DFT results

We ran DFT-r2SCAN on the silver indium gallium selenide Ag₂InGaSe₄ in I-4 and found that its shear modulus μ is 15 GPa and its E-modulus is 42 GPa.
When the (001) surface of calcium rhodium arsenide CaRhAs₂ in Cmcm is calculated with r²SCAN+rVV10, the work function is 4.08 eV.
When the (110) surface of holmium aluminum germanide HoAlGe in Cmcm is calculated with r²SCAN+rVV10, the specific surface energy is 1.44 J/m².
We ran r²SCAN+rVV10 on the silver magnesium aluminum sulfide AgMg₂AlS₄ in I-42m and found that its lattice contribution to the thermal conductivity at 300 K, maximized over direction (Boltzmann equation, r2SCAN functional) is 3.79 W/(m K) and its isotope effect P = κ_pure/κ_nat − 1 on the lattice thermal conductivity at 300 K in vdW-corrected r2SCAN is 1.0 %.